With ωB97M-V//ωB97X-D3(BJ), we obtain for the ligand redistribution PtF6(g) + AlI3(g) → PtF5I(g) + AlFI2(g) (remark: not checked against measurements; strong spin-orbit coupling is left out) a ΔH_rxn at 298 K of -254.4 kJ/mol, a ΔrG(100 °C, 1 bar) of -267.2 kJ/mol, a ΔrG(200 °C, 1 bar) of -270.7 kJ/mol, a ΔrG(300 °C, 1 bar) of -274.2 kJ/mol and a ΔrG(400 °C, 1 bar) of -277.7 kJ/mol.